First-principles data

HSE06 hybrid DFT gives Cu_Sr in orthorhombic SrCuScS₃ (Cmcm) a transition level above valence band (0/-1) of 0.03 eV and a transition level below conduction band (0/-1) of 1.86 eV. r2SCAN+rVV10 with HSE06 band edges predicts that La_Ba in orthorhombic BaThBr₆ (Pmma) (in the growth environment that most promotes this defect) (remark: further charges may be stable; Its formation energy is below zero at every Fermi level, so either the crystal takes up this defect in bulk, or a competing phase that would limit it isn't listed) has a formation energy with Fermi level in mid gap of -1.38 eV. r2SCAN meta-GGA gives a dilute Sr dopant in bcc molybdenum (remark: it replaces Mo) a heat of solution from its element of 4.81 eV, a heat of solution at saturation of 4.81 eV, a change of volume of 9.0 Å³ per solute atom and a strongest binding with a neighbouring vacancy of 1.36 eV. r2SCAN with HSE06 band edges gives Sb_Sn in trigonal BiSnSbO₆ (P3̄1c) a unpaired electrons (charge +1) of 0.00, a unpaired electrons (charge 0) of 1 and a unpaired electrons (charge -1) of 0.00.